Relaxed structures from a DFT study of As on Ga's site at the Ga core of the perfect 60° dislocation in GaAs (F-43m)

They can include metastable forms and reference structures, such as a clean host or a free molecule. Learned potentials proposed many of the starting structures, and made any amorphous part.

The defect in the dipole's cell (As289Ga287, charge -2), relaxed in r2SCAN:
576
Lattice="18.9511 -19.7375 -0.8986 22.6495 19.7375 0.508 0 0 16.0337" pbc="T T T"
As 24.784 -0.435 -0.222
As 23.01 -3.709 0.005
Ga 18.334 -2.879 -0.003
Ga 25.315 -2.867 0.002
Ga 23.181 -6.169 0.135
As 16.098 -3.754 0.084
As 20.648 -16.858 0.202
Ga 23.026 -16.024 0.201
As 23.191 -13.557 0.229
Ga 25.556 -12.762 0.25
As 25.609 -10.271 0.225
Ga 20.928 -9.451 0.216
As 20.873 -6.991 0.157
As 27.963 -6.91 0.199
Ga 16.266 -6.194 0.219
As 30.352 -3.419 0.173
Ga 16.128 -16.035 0.257
As 16.277 -13.581 0.318
Ga 18.581 -12.739 0.258
As 18.623 -10.284 0.26
Ga 27.955 -9.431 0.271
Ga 30.305 -5.974 0.28
Ga 14.065 -9.484 0.38
As 14.01 -7.062 0.386
Ga 11.643 -3.02 0.413
As 11.136 -0.647 0.385
As 11.78 -10.294 0.508
Ga 32.9 -2.757 0.479
Ga 9.473 -6.37 0.62
As 33.598 -0.35 0.635
As 7.161 -7.049 0.727
As 9.47 -3.989 0.744
As 40.437 -0.435 0.657
Ga 35.973 0.429 0.657
As 36.472 2.861 0.821
Ga 5.168 -2.854 0.878
Ga 1.202 0.444 1.045
Ga 32.148 3.972 0.978
Ga 34.438 7.037 0.952
As 5.71 -0.441 1.07
Ga 8.133 0.333 1.068
As 8.822 2.742 1.135
As 32.117 6.361 1.053
As 30.309 0.865 1.185
Ga 29.811 10.281 1.168
As 29.858 3.229 1.253
Ga 11.359 3.451 1.28
As 11.316 6.003 1.255
Ga 13.65 6.927 1.341
Ga 27.548 7.089 1.269
As 13.658 9.447 1.281
As 27.517 9.506 1.276
Ga 25.328 13.593 1.347
Ga 25.439 3.751 1.418
As 18.404 6.15 1.419
As 25.303 6.196 1.368
Ga 20.708 6.983 1.416
As 20.668 9.444 1.385
Ga 16.002 10.272 1.356
Ga 22.97 10.285 1.361
As 23.026 12.741 1.384
As 16.066 12.759 1.353
Ga 18.423 13.559 1.399
As 25.503 16.043 1.421
As 16.255 2.834 1.478
As 23.207 2.863 1.522
Ga 18.555 3.685 1.507
As 18.627 16.022 1.457
Ga 20.997 16.867 1.468
As 14.446 -0.542 1.552
Ga 16.675 0.388 1.676
As 21.358 -0.439 1.76
As 28.268 -0.276 1.802
Ga 23.612 0.423 1.752
As 19.516 -3.717 2.022
As 26.619 -3.612 2.048
Ga 21.792 -2.88 1.982
Ga 14.931 -2.927 2.072
Ga 28.975 -2.72 2.112
As 17.202 -16.882 2.248
Ga 19.538 -16.021 2.214
Ga 22.043 -12.729 2.234
As 22.097 -10.262 2.221
Ga 24.43 -9.441 2.219
As 17.418 -7.016 2.223
As 24.4 -6.96 2.154
Ga 19.697 -6.171 2.154
Ga 26.731 -6.107 2.178
As 19.711 -13.561 2.254
Ga 15.17 -12.74 2.335
As 29.12 -10.315 2.292
Ga 17.479 -9.463 2.269
As 31.477 -6.882 2.312
As 15.193 -10.303 2.368
Ga 12.869 -6.267 2.408
As 12.749 -3.855 2.396
Ga 10.637 -9.524 2.537
Ga 33.855 -6.119 2.452
As 34.019 -3.639 2.504
As 10.612 -7.126 2.596
Ga 36.448 -2.867 2.568
Ga 32.513 0.739 2.555
As 36.983 -0.437 2.671
Ga 39.359 0.42 2.672
Ga 6.073 -6.206 2.757
Ga 8.461 -3.094 2.792
Ga 35.442 3.764 2.837
As 6.159 -3.775 2.856
As 35.525 6.193 2.933
As 2.276 -0.414 3.041
As 33.128 3.067 2.961
As 9.049 -0.728 3.095
Ga 4.652 0.438 3.073
As 5.206 2.864 3.1
Ga 7.653 3.62 3.136
Ga 30.987 7.111 3.095
As 30.962 9.514 3.148
As 7.761 6.112 3.159
Ga 10.141 6.894 3.238
As 12.675 2.706 3.32
Ga 28.725 3.92 3.301
As 28.704 6.326 3.259
Ga 12.488 10.327 3.265
Ga 26.388 10.315 3.295
As 26.424 12.748 3.336
Ga 13.15 0.24 3.438
Ga 14.99 3.637 3.442
As 14.879 6.122 3.368
As 21.878 6.162 3.427
Ga 17.205 6.966 3.411
Ga 24.154 7.013 3.378
As 17.181 9.442 3.368
As 24.11 9.461 3.359
Ga 19.507 10.264 3.39
As 19.573 12.729 3.4
Ga 21.899 13.567 3.399
Ga 24.433 16.892 3.442
As 19.766 2.857 3.536
As 26.561 2.944 3.455
Ga 22.038 3.706 3.511
As 22.1 16.024 3.46
As 17.896 -0.446 3.727
Ga 20.154 0.411 3.724
As 24.849 -0.414 3.783
Ga 27.067 0.555 3.783
As 23.018 -3.699 4.011
Ga 18.334 -2.879 4.006
Ga 25.325 -2.856 4.017
Ga 23.185 -6.163 4.142
As 16.098 -3.754 4.093
As 20.646 -16.859 4.209
Ga 23.025 -16.025 4.208
As 23.189 -13.558 4.237
As 25.606 -10.273 4.232
Ga 20.928 -9.449 4.223
As 20.876 -6.988 4.164
As 27.957 -6.915 4.207
Ga 16.266 -6.194 4.228
As 30.329 -3.433 4.185
Ga 16.111 -16.036 4.259
As 16.27 -13.581 4.325
Ga 25.554 -12.764 4.257
Ga 18.576 -12.739 4.264
As 18.622 -10.284 4.267
Ga 27.952 -9.434 4.277
Ga 30.296 -5.983 4.287
Ga 14.066 -9.483 4.389
As 14.01 -7.061 4.394
Ga 11.645 -3.02 4.422
As 11.138 -0.647 4.395
As 11.783 -10.295 4.516
Ga 32.844 -2.733 4.488
Ga 9.474 -6.371 4.629
As 33.376 -0.285 4.623
Ga 35.843 0.45 4.642
As 7.162 -7.05 4.736
As 40.437 -0.438 4.661
As 9.471 -3.989 4.753
As 36.445 2.863 4.827
Ga 5.17 -2.855 4.887
Ga 32.123 3.96 5.025
Ga 34.441 7.036 4.964
As 5.713 -0.441 5.077
Ga 8.135 0.333 5.076
Ga 1.202 0.443 5.05
As 8.822 2.743 5.143
As 32.128 6.351 5.07
As 29.894 3.115 5.234
Ga 29.813 10.28 5.178
Ga 11.36 3.452 5.287
As 11.316 6.003 5.263
Ga 13.65 6.928 5.348
Ga 27.553 7.09 5.282
As 13.657 9.448 5.289
As 27.518 9.507 5.285
As 18.405 6.15 5.429
As 25.305 6.202 5.383
Ga 20.708 6.983 5.428
As 20.669 9.443 5.394
Ga 16 10.273 5.363
Ga 22.971 10.284 5.371
As 23.028 12.739 5.393
As 16.065 12.76 5.36
Ga 18.423 13.558 5.406
Ga 25.33 13.591 5.358
As 25.505 16.041 5.43
As 16.256 2.834 5.488
As 23.201 2.863 5.535
Ga 18.557 3.685 5.517
Ga 25.427 3.76 5.46
As 18.625 16.021 5.463
Ga 20.995 16.864 5.474
As 14.446 -0.542 5.562
Ga 16.676 0.388 5.687
Ga 23.626 0.423 5.747
As 21.368 -0.438 5.761
As 28.266 -0.355 5.809
As 19.52 -3.715 6.029
Ga 21.796 -2.878 5.99
As 26.602 -3.653 6.06
Ga 14.931 -2.927 6.081
Ga 28.949 -2.769 6.138
Ga 30.254 0.894 6.119
As 17.19 -16.883 6.25
Ga 19.529 -16.023 6.218
Ga 22.037 -12.734 6.241
As 22.091 -10.268 6.229
Ga 24.422 -9.451 6.227
As 17.42 -7.013 6.231
As 24.388 -6.976 6.162
Ga 19.7 -6.169 6.162
Ga 26.716 -6.132 6.189
As 19.706 -13.564 6.261
Ga 15.178 -12.731 6.346
As 29.119 -10.314 6.299
Ga 17.482 -9.459 6.278
As 31.476 -6.881 6.318
As 15.198 -10.296 6.377
Ga 12.87 -6.267 6.417
As 12.75 -3.855 6.405
Ga 10.638 -9.525 6.546
Ga 33.851 -6.11 6.453
As 34.015 -3.626 6.49
As 10.613 -7.127 6.605
Ga 36.443 -2.859 6.567
As 36.943 -0.424 6.633
Ga 39.334 0.422 6.656
Ga 6.074 -6.208 6.766
Ga 8.461 -3.095 6.801
Ga 32.564 0.722 6.763
As 6.159 -3.777 6.865
Ga 35.459 3.784 6.86
As 35.537 6.207 6.947
As 2.281 -0.415 7.044
As 33.17 3.077 6.988
As 9.048 -0.729 7.104
Ga 4.654 0.438 7.079
As 5.206 2.864 7.107
Ga 7.652 3.62 7.144
Ga 30.993 7.111 7.105
Ga 28.757 3.917 7.247
As 7.76 6.112 7.167
Ga 10.14 6.895 7.246
As 30.965 9.513 7.158
As 12.674 2.706 7.328
As 28.711 6.323 7.267
Ga 12.487 10.328 7.274
Ga 26.392 10.308 7.309
As 26.425 12.743 7.346
Ga 13.147 0.239 7.446
Ga 14.989 3.638 7.449
As 14.877 6.122 7.376
As 21.881 6.16 7.438
Ga 17.204 6.965 7.418
Ga 24.157 7.015 7.392
As 17.18 9.441 7.375
As 24.11 9.462 7.371
Ga 19.506 10.264 7.397
As 19.573 12.729 7.406
Ga 21.899 13.567 7.406
Ga 24.433 16.892 7.448
As 19.767 2.857 7.547
As 26.594 2.92 7.454
Ga 22.038 3.703 7.527
As 22.101 16.023 7.466
As 17.904 -0.445 7.735
Ga 20.167 0.411 7.731
As 24.819 -0.431 7.797
Ga 27.04 0.502 7.767
As 23.014 -3.707 8.022
Ga 18.336 -2.878 8.014
Ga 25.322 -2.871 8.026
As 16.1 -3.753 8.101
As 20.643 -16.859 8.212
Ga 23.023 -16.026 8.214
As 23.188 -13.559 8.244
As 25.605 -10.276 8.24
Ga 20.927 -9.451 8.232
As 20.874 -6.991 8.174
As 27.958 -6.921 8.216
Ga 16.267 -6.193 8.236
Ga 23.182 -6.169 8.152
As 30.344 -3.438 8.195
Ga 16.122 -16.033 8.274
As 16.276 -13.579 8.335
Ga 25.553 -12.766 8.265
Ga 18.579 -12.739 8.274
As 18.622 -10.284 8.276
Ga 27.952 -9.437 8.286
Ga 30.3 -5.985 8.297
Ga 14.068 -9.482 8.398
As 14.012 -7.06 8.403
Ga 11.644 -3.021 8.431
As 11.136 -0.648 8.403
As 11.784 -10.293 8.526
Ga 32.878 -2.746 8.503
Ga 9.473 -6.372 8.638
As 40.434 -0.433 8.645
As 7.161 -7.053 8.745
As 33.54 -0.328 8.699
Ga 35.934 0.444 8.675
As 9.47 -3.99 8.762
As 36.465 2.869 8.843
Ga 5.169 -2.854 8.894
Ga 1.2 0.444 9.046
Ga 32.132 3.959 9.032
Ga 34.441 7.038 8.976
As 5.71 -0.441 9.086
Ga 8.133 0.333 9.085
As 32.129 6.351 9.083
As 8.821 2.742 9.151
As 29.895 3.115 9.229
Ga 29.813 10.276 9.187
Ga 11.358 3.452 9.296
As 11.315 6.003 9.271
Ga 27.563 7.069 9.297
As 13.657 9.448 9.297
As 27.522 9.491 9.296
As 18.403 6.15 9.437
As 25.312 6.189 9.39
Ga 13.649 6.928 9.357
Ga 20.707 6.983 9.435
As 20.667 9.444 9.402
Ga 16 10.274 9.368
Ga 22.969 10.286 9.381
As 23.026 12.741 9.402
As 16.065 12.761 9.36
Ga 18.422 13.561 9.41
Ga 25.328 13.594 9.364
As 25.503 16.044 9.437
As 16.254 2.835 9.496
As 23.217 2.86 9.543
Ga 18.554 3.685 9.525
Ga 25.453 3.743 9.458
As 18.626 16.024 9.459
Ga 20.995 16.868 9.477
As 14.445 -0.542 9.569
Ga 16.675 0.388 9.691
As 21.371 -0.439 9.777
As 28.278 -0.358 9.81
Ga 23.63 0.419 9.768
As 19.519 -3.715 10.039
Ga 21.796 -2.881 9.999
Ga 30.297 0.871 10.048
As 26.607 -3.655 10.069
Ga 14.931 -2.927 10.089
Ga 28.957 -2.769 10.141
Ga 19.54 -16.021 10.228
As 22.093 -10.268 10.238
Ga 24.424 -9.452 10.236
As 17.42 -7.013 10.24
As 24.389 -6.977 10.171
Ga 19.699 -6.169 10.171
Ga 26.718 -6.133 10.196
As 17.209 -16.88 10.261
As 19.711 -13.562 10.27
Ga 22.041 -12.733 10.25
As 29.119 -10.317 10.308
Ga 17.482 -9.459 10.287
As 31.479 -6.887 10.327
Ga 15.179 -12.732 10.356
As 15.198 -10.297 10.386
Ga 12.869 -6.267 10.425
As 12.749 -3.855 10.413
Ga 33.858 -6.128 10.462
As 34.036 -3.652 10.499
Ga 10.637 -9.525 10.555
As 10.613 -7.127 10.614
Ga 36.464 -2.867 10.576
As 37.029 -0.441 10.646
Ga 39.386 0.421 10.667
Ga 32.604 0.709 10.744
Ga 6.072 -6.205 10.773
Ga 8.46 -3.094 10.809
As 6.157 -3.775 10.873
Ga 35.456 3.781 10.871
As 2.272 -0.411 11.049
As 33.166 3.074 11.003
As 35.537 6.205 10.957
As 9.047 -0.728 11.112
Ga 4.648 0.438 11.086
As 5.203 2.864 11.114
Ga 30.993 7.108 11.116
Ga 7.65 3.619 11.152
As 7.759 6.111 11.175
As 30.964 9.511 11.168
As 12.673 2.707 11.337
Ga 28.788 3.873 11.29
As 28.722 6.292 11.283
Ga 10.139 6.893 11.255
Ga 12.487 10.325 11.283
Ga 26.389 10.313 11.308
As 14.877 6.123 11.385
As 21.879 6.16 11.443
Ga 17.203 6.967 11.426
Ga 24.157 7.009 11.395
As 17.179 9.444 11.382
As 24.11 9.459 11.376
Ga 19.505 10.267 11.405
As 19.571 12.732 11.413
As 26.423 12.747 11.351
Ga 21.897 13.571 11.414
Ga 13.148 0.24 11.454
As 26.605 2.911 11.468
Ga 14.987 3.638 11.459
Ga 22.041 3.704 11.528
As 22.099 16.028 11.471
Ga 24.431 16.895 11.456
As 19.767 2.857 11.552
As 17.896 -0.446 11.742
Ga 20.155 0.41 11.736
As 24.847 -0.428 11.813
Ga 27.083 0.499 11.787
As 23.016 -3.706 12.03
Ga 18.334 -2.88 12.022
Ga 25.325 -2.871 12.034
As 16.097 -3.755 12.11
As 20.649 -16.858 12.224
Ga 23.026 -16.025 12.225
As 25.607 -10.275 12.249
Ga 20.929 -9.45 12.241
As 20.874 -6.99 12.182
As 27.961 -6.918 12.225
Ga 16.265 -6.195 12.245
Ga 23.183 -6.169 12.16
As 30.349 -3.431 12.205
Ga 16.13 -16.033 12.28
As 16.28 -13.579 12.343
As 23.191 -13.559 12.254
Ga 25.555 -12.765 12.274
Ga 18.583 -12.739 12.283
As 18.624 -10.283 12.285
Ga 27.954 -9.435 12.294
Ga 30.304 -5.979 12.302
Ga 14.064 -9.486 12.406
As 14.01 -7.063 12.411
Ga 11.643 -3.02 12.439
As 11.136 -0.647 12.411
As 11.781 -10.299 12.535
Ga 32.901 -2.762 12.5
Ga 9.473 -6.37 12.645
As 33.628 -0.362 12.64
As 40.449 -0.435 12.67
Ga 35.992 0.435 12.659
As 7.16 -7.049 12.752
As 9.47 -3.989 12.77
As 36.476 2.868 12.847
Ga 5.167 -2.854 12.903
Ga 32.104 3.937 13.046
Ga 34.434 7.029 12.983
As 5.706 -0.44 13.094
Ga 8.13 0.333 13.093
Ga 1.209 0.445 13.064
As 32.122 6.334 13.092
As 8.82 2.742 13.159
Ga 29.81 10.282 13.192
As 29.899 3.021 13.291
Ga 11.357 3.452 13.305
As 11.315 6.003 13.28
Ga 27.553 7.082 13.285
As 13.658 9.447 13.307
As 27.517 9.501 13.295
As 18.403 6.151 13.444
As 25.309 6.187 13.393
Ga 13.649 6.927 13.367
Ga 20.707 6.984 13.442
As 20.667 9.446 13.41
Ga 16.001 10.27 13.38
Ga 22.969 10.287 13.385
As 23.025 12.743 13.409
As 16.068 12.755 13.374
Ga 18.424 13.558 13.421
Ga 25.327 13.595 13.372
As 25.501 16.045 13.446
As 16.255 2.835 13.504
As 23.211 2.862 13.547
Ga 18.555 3.686 13.532
Ga 25.449 3.739 13.463
As 18.633 16.02 13.475
Ga 21.001 16.867 13.489
As 14.445 -0.542 13.578
Ga 16.675 0.388 13.701
As 21.358 -0.441 13.776
Ga 23.613 0.42 13.758
As 28.296 -0.361 13.857
As 19.517 -3.716 14.047
Ga 21.793 -2.882 14.006
As 26.602 -3.658 14.078
Ga 14.931 -2.927 14.097
Ga 28.947 -2.766 14.144
Ga 19.541 -16.022 14.238
As 22.093 -10.268 14.247
Ga 24.424 -9.452 14.244
As 17.419 -7.014 14.248
As 24.388 -6.977 14.18
Ga 19.698 -6.17 14.179
Ga 26.716 -6.134 14.203
As 17.208 -16.881 14.272
As 19.712 -13.563 14.28
Ga 22.042 -12.733 14.259
As 29.12 -10.313 14.318
Ga 17.482 -9.459 14.295
As 31.479 -6.88 14.337
Ga 30.343 0.791 14.314
Ga 15.181 -12.732 14.362
As 15.198 -10.297 14.394
Ga 12.869 -6.266 14.433
As 12.749 -3.854 14.421
Ga 33.86 -6.126 14.474
As 34.039 -3.649 14.513
Ga 10.636 -9.523 14.561
As 10.613 -7.125 14.621
Ga 36.466 -2.867 14.588
Ga 32.706 0.654 14.65
As 37.017 -0.44 14.671
Ga 39.38 0.419 14.685
Ga 6.072 -6.205 14.782
Ga 8.46 -3.094 14.817
As 6.157 -3.775 14.881
Ga 35.465 3.781 14.875
As 33.184 3.045 14.991
As 35.54 6.205 14.962
As 9.046 -0.728 15.12
As 2.275 -0.412 15.067
Ga 4.65 0.439 15.099
As 5.205 2.864 15.125
Ga 30.981 7.119 15.108
Ga 7.652 3.621 15.162
Ga 28.758 3.93 15.235
As 7.761 6.113 15.185
As 30.961 9.519 15.172
As 12.674 2.706 15.344
As 28.699 6.334 15.282
Ga 10.14 6.895 15.264
Ga 12.488 10.329 15.292
Ga 26.389 10.311 15.316
As 14.878 6.122 15.393
Ga 17.204 6.966 15.436
Ga 24.156 7.013 15.398
As 17.18 9.442 15.393
As 24.109 9.461 15.382
Ga 19.506 10.265 15.414
As 19.572 12.73 15.425
As 26.423 12.746 15.359
Ga 21.898 13.569 15.424
Ga 13.148 0.24 15.462
As 26.599 2.909 15.47
Ga 14.988 3.638 15.466
Ga 22.038 3.703 15.535
As 21.88 6.16 15.45
As 22.099 16.026 15.486
Ga 24.431 16.894 15.467
As 19.766 2.857 15.56
Ga 20.16 0.411 15.745
As 17.899 -0.445 15.751
Ga 27.004 0.474 15.766
